Calculations on Ca3MgPNI2 in Pm with DSH yield a computed band gap of 2.98 eV.

With PET-OMAD-S (machine-learned potential), we obtain for ordered Sn0.5Ge0.5Pb2 in P3m1 a lowest Γ-point phonon frequency excluding acoustic modes (imaginary reported as negative) of 13.07 cm^-1.